formula; space group; case; theory; low-frequency dielectric constant; lab value
tetragonal zircon BiVO4; I41/amd; -1.6% biaxial strain in the (001) plane; PBEsol; 33; unstrained BiVO4 (monoclinic scheelite): static permittivity = 68 (ceramic, at microwave frequency)
Cd2BiSbO6; R-3; -; r2SCAN+D3(BJ); 44; -
monoclinic AlNbO4; -; +2% biaxial strain in the (001) plane; r2SCAN; 15; unstrained AlNbO4 (C2/m): static permittivity = 12 (ceramic, microwave frequency)
Au2Al2SSe3; C2; -; r2SCAN; 10; -
SiS2; P3221; at 4.5 GPa; r2SCAN+D3(BJ)-ATM; 9; -
MgGaAlSeSTe2; P1; +0.5% biaxial strain in the (010) plane; PBEsol; 10; -
SiO2; Cc; +1.6% biaxial strain in the (010) plane; r2SCAN; 4; unstrained SiO2 (phase not stated): static permittivity = 3.9
FrLiZnTeSe; C2221; -; PBEsol; 11; -